Task: estimate the PBE result for a slab cut parallel to the (110) plane of MgO (about 8 Å thick, with Cu for the outermost Mg).
Answer: work function 5.46 eV

Q: What does r2SCAN+rVV10 give for Zr(Bi) in a sheet of GeBiInTe4 (under +1% of biaxial strain in its plane, 1 in 4) (remark: doubtful)?
A: The work function is 4.67 eV.